When NbVP2 (Imm2) ((001) biaxial strain, ε = -1.5%) is calculated with DFT-PBEsol (remark: doubtful), the D(E) averaged from about 0.2 eV below to about 0.2 eV above EF is 0.254 states/eV per atom.

When dolomite-type MgB2SnO6 is calculated with PW91, the formation energy from the elements is -2.40 eV atom⁻¹.

We ran DFT-r2SCAN on WMoGe2Si2 (Cm) ((001) biaxial strain, ε = +2%) and found that its calculated band gap is 0.00 eV.

We ran DFT (LDA) on Al4P3N (Amm2) (remark: without LO-TO splitting) and found that its highest optical phonon frequency at Γ is 562 cm^-1.

Experiment gives NiSi (Pnma) a Young's modulus of 132 GPa (average for polycrystalline thin film). We ran BLYP on B20 NiSi (P213) and found that its D(E) averaged from about 0.2 eV below to about 0.2 eV above EF is 0.361 states/eV per atom, its Voigt–Reuss–Hill shear modulus is 25.01 GPa, its Hill Young's modulus EH is 71.11 GPa, its elastic constant C11 is 162.9 GPa, its elastic constant C12 is 144.5 GPa and its elastic constant C44 is 47.53 GPa.

When Sc2InN3 (C2/m) is calculated with DFT-PBEsol (remark: doubtful: it includes the strain energy of another functional's geometry), the formation energy from the elements is -1.29 eV atom⁻¹.

When Tl3Pb (P6_3/mmc) is calculated with DFT (LDA), the calculated band gap is 0.00 eV.

When SiSn (R-3m) is calculated with DFT-PBEsol, the B0 is 61 GPa.

We ran DFT-PBEsol on BaCdAsF (P4/nmm) (on the lattice of BaCdPF) and found that its average nearest-neighbour interatomic distance is 2.672 angstrom and its mean As-site bond distance (CN = 4) is 2.743 angstrom.

When La2FeCoO6 (P-1) is calculated with DFT-PBEsol, the unit cell dimension a is 5.376 angstrom, the unit-cell parameter b is 5.383 angstrom, the unit-cell parameter c is 5.398 angstrom, the calculated density is 7.269 g/cm^3, the average nearest-neighbour interatomic distance is 2.009 angstrom and the shortest O–X distance (X in the first shell) is 1.902 angstrom.

When Pt4S3Se5 (P3m1) (+1.5% shear strain between [0001] and [1-100]) is calculated with rev-vdW-DF2, the average nearest-neighbour interatomic distance is 2.480 angstrom, the shortest Se–X distance (X in the first shell) is 2.508 angstrom and the longest Se bond length in the first coordination shell is 2.526 angstrom.

When CoNiSi4 (P4/mmm) ((001) biaxial strain, ε = +1.5%) is calculated with DFT-PBE, the unit cell dimension a is 3.878 angstrom, the unit-cell parameter c is 5.288 angstrom, the calculated density is 4.802 g/cm^3, the average nearest-neighbour interatomic distance is 2.340 angstrom, the shortest Co–X distance (X in the first shell) is 2.337 angstrom and the longest Co bond length in the first coordination shell is 2.337 angstrom.

When W2CuAl5 (P4/mmm) is calculated with DFT-PBE, the cell volume per atom is 14.8 Å³ per atom.

When MgCuBi (F-43m) (using the MgNiBi cell parameters) is calculated with PW91, the D(E) averaged from about 0.2 eV below to about 0.2 eV above EF is 0.167 states/eV per atom and the ⟨vF⟩ is 8.057 10⁵ m/s.

Measurements on unstrained Mo0.5Ru0.5 (alloy) find a band gap of 0 eV (a metal, no gap). We ran DFT-PBEsol on MoRu (P-6m2) ((0001) biaxial strain, ε∥ = -3.6%, ε⊥ = 0) and found that its calculated band gap is 0.00 eV.

We ran GFN1-xTB (tight binding) on Pb4SSe3 (P4/mmm) (under uniaxial strain of -1.5% in the [001] direction) and found that its wavenumber of the lowest-lying optical phonon at the Brillouin zone centre (negative if imaginary) is -93.44 cm^-1.

We ran HSE06@PBE on RbAg3O2 (P-3m1) (using the CsAg3O2 cell parameters) and found that its calculated lowest direct bandgap is 2.485 eV.

We ran PET-MAD-S 1.6 (machine-learned potential) on cubic SrHfO3 (Pm-3m) (at 4 GPa) and found that its wavenumber of the lowest-lying optical phonon at the Brillouin zone centre (negative if imaginary) is 28.72 cm^-1.

When MnS (P6_3/mmc) (using the NiS cell parameters) is calculated with DFT-PBEsol, the calculated band gap is 0.00 eV.

We ran DFT-PBE on Pb2HfTiO6 (R3m) and found that its hole eff. mass (directional harmonic avg.) is 0.675 m_e.

When Si2ZrO6 (Immm) is calculated with DFT-r2SCAN (remark: doubtful), the effective mass of electrons is 0.58 m_e.

We ran rigid-ion Morse (force field) on orthorhombic perovskite BaTiO3 (under uniaxial strain of -1.6% in the [100] direction) (remark: doubtful) and found that its strain energy is 1.368 meV/atom and its uniaxial stress σ (positive in tension) is -2.203 GPa.

We ran DFT-PBE on W2Ru3 (R-3m) and found that its calculated density is 15.00 g/cm^3, its average nearest-neighbour interatomic distance is 2.745 angstrom, its unit cell dimension a is 2.767 angstrom, its unit-cell parameter c is 33.60 angstrom and its mean W-site bond distance (CN = 12) is 2.761 angstrom.

When ScGaN2 (P3m1) (using the ScAlN2 cell parameters) is calculated with DFT-PBE, the elastic constant C33 is 209.4 GPa and the elastic constant C44 is 50.96 GPa.

We ran DFT (LDA) on Ce2SnS5 (Pbam) ((100) biaxial strain, ε∥ = +1%, ε⊥ = 0) and found that its calculated band gap is 0.00 eV.

When Mo2CSi (R-3m) is calculated with DFT-PBE, the cell volume per atom is 13.0 Å³ per atom.

When HfSi3C4 (P3m1) is calculated with DFT-HSE06, the calculated lowest direct bandgap is 1.628 eV.

We ran PBE+D3(BJ) on CuBiSCl2 (Cmcm) (under uniaxial strain of +2% in the [100] direction) and found that its strain energy is 0.923 meV/atom and its uniaxial stress σ (positive in tension) is 0.760 GPa.

When InGaN2 (P3m1) (+3% biaxial strain in the (0001) plane) is calculated with DFT-PBEsol, the cell volume per atom is 14.0 Å³ per atom.

We ran DFT-PBE on C15 NbCr2 ((111) biaxial strain, ε = -2%) and found that its calculated band gap is 0.00 eV.

When stannite Cu2MnSnSe4 is calculated with DFT-PBEsol, the D(E) averaged from about 0.2 eV below to about 0.2 eV above EF is 0.210 states/eV per atom, the DOS spin polarization near EF is 9.48 % and the maximum local spin moment is 4.007 Bohr magnetons.

When Ca2Hf2SnCl5 (Immm) is calculated with DFT-PBE, the cell volume per atom is 24.9 Å³ per atom.